DFT results

AgNSiO [Cmcm] by DFT-HSE06 -> computed E_gap 0.00 eV
HgAsSb [P4/nmm] by MN12-SX -> computed E_gap 0.00 eV
ScBi3Ru2O9 [C2/m, monoclinic], under 20 GPa by DFT (LDA) -> magnetization M 0.00 Bohr magnetons per atom
Ga4Te2SeS [R3m, rhombohedral] by PET-OMAD-S+D3(BJ) (machine-learned potential) -> bulk modulus B_0 36 GPa